DFT results

HSE06 predicts that SrLaNi2Sb2 (P-3m1, no. 164) has a bulk modulus K of 71 GPa.
HSE06 predicts that Ba6MgZnSe8 (R32) has a calculated direct band gap of 2.735 eV.
HSE06 predicts that Cd6Te4SSe (Cm, no. 8) has a volume per atom of 32.4 Å^3/atom.
PBEsol predicts that Y2Cu2Zn (Immm, no. 71) has a room-temperature resistivity of 52.7 μΩ·cm.
r2SCAN gives CsGeSbBr6 (P312) (on the lattice of CsSnSbBr6) a calculated energy gap of 2.79 eV.
SCAN predicts that B2 NiIn has a density of states N(E) averaged over approximately E_F ± 0.4 eV of 0.480 states/eV per atom.
HSE06 predicts that SrCa2As2 (P-3m1) (+1.2% biaxial strain in the (0001) plane) has a calculated direct band gap of 2.259 eV.
r2SCAN predicts that wurtzite GaN (P63mc) has a bulk modulus K of 194 GPa. Experimentally, it has a bulk modulus of 188 GPa (hexagonal).
PBEsol+SOC predicts that CaIrAs (P-6m2, no. 187) has a density of states N(E) averaged over approximately E_F ± 0.2 eV of 0.694 states/eV per atom and a Fermi-surface average of v_F of 4.562 10⁵ m/s.
PET-OMat-S (machine-learned potential) gives Ba2SrCa7Cd2 (I4mm, no. 107) a formation energy per atom of -0.10 eV atom⁻¹.
HSE06 predicts that AgTlGeBr6 (P312, no. 149) has a Debye temperature from elastic wave velocities of 97.15 K.
AK13 predicts that BaPbTe2 (R3m, no. 160) has a calculated energy gap of 2.41 eV.